DFT results

Q: What does r²SCAN give for Mn7S2Te5 (R3m, rhombohedral)?
A: The heat of formation is -0.65 eV/atom.

Q: What does rev-vdW-DF2 give for HfGeSeTe3 (Cmc21, orthorhombic)?
A: The heat of formation is -0.55 eV/atom.

Q: What does GGA-PBEsol give for Li3MgIn4 (P-4m2, tetragonal)?
A: The heat of formation is -0.21 eV/atom.

Task: estimate the MACE-MPA-0 (machine-learned potential) result for MgAlInSiO6 (R3, rhombohedral).
Answer: heat of formation -2.61 eV/atom

Task: estimate the r²SCAN result for TaMoRuNi5 (Pmm2, orthorhombic).
Answer: heat of formation -0.11 eV/atom

Q: What does BLYP give for ZnZrO3 (zinc zirconate) (I4/mcm, tetragonal)?
A: The heat of formation is -2.44 eV/atom.

Task: estimate the GGA-PBEsol result for BaLa2MnS5 (I4/mcm, tetragonal) (spins ferromagnetic).
Answer: heat of formation -1.89 eV/atom

Task: estimate the GGA-PBEsol result for SrMnNiSi2 (C2).
Answer: heat of formation -0.47 eV/atom

Task: estimate the r²SCAN result for B2 ZnZr.
Answer: heat of formation -0.33 eV/atom

Q: What does SevenNet-0 (machine-learned potential) give for Cd5HgS4Se2 (P3m1, trigonal)?
A: The heat of formation is -0.55 eV/atom.

Task: estimate the MACE-MPA-0 (machine-learned potential) result for U2Cu2In (P4/mbm) (remark: not the ground state).
Answer: heat of formation 0.27 eV/atom

Q: What does PET-OMat-S (machine-learned potential) give for TaW2CN2 (P3m1, trigonal)?
A: The heat of formation is -0.48 eV/atom.

Q: What does GGA-PBEsol give for Cr3Pb3STe5 (Cm, monoclinic)?
A: The heat of formation is -0.08 eV/atom.

Q: What does PET-OMAD-S (machine-learned potential) give for Zr4VN5 (R-3m, rhombohedral)?
A: The heat of formation is -1.77 eV/atom.

Task: estimate the HSE result for Fe3Pd4 (R3, rhombohedral) (remark: doubtful: it includes the strain energy of another functional's geometry).
Answer: heat of formation -0.31 eV/atom

Task: estimate the r²SCAN+D3(BJ) result for SnSiSSe3 (P21/m, monoclinic).
Answer: heat of formation -0.44 eV/atom